- O vacancy with added H near the amorphous HfO2/amorphous Al2O3 interface, in the amorphous Al2O3, 0.1 Å away from interface 1: hybrid DFT (HSE06) (remark: one site in one model; the glass itself may hold the carrier; the passivant doesn't stay bonded at the defect; the defect moves or rebonds away from this site; its depth differs with its charge; this method missed its lab check) Fermi level above the amorphous HfO2 VBM at which charge states +4 and +3 have equal formation energy 0.05 eV
- O vacancy with added F near the amorphous HfO2/amorphous SiO2 interface, in the amorphous HfO2, 2.7 Å away from interface 1: DFT (r2SCAN) (remark: one site in one model; the glass itself may hold the carrier; includes a wider rearrangement of the stack; the same calculation in HSE06 missed its lab check) Fermi level above the amorphous HfO2 VBM at which charge states +1 and -1 have equal formation energy 3.98 eV